First-principles data

1. MgB7 (Imma, No. 74), element: B: r2SCAN-L mean shielding of ¹¹B 97 ppm, spread of ¹¹B's shielding between its sites 66.4 ppm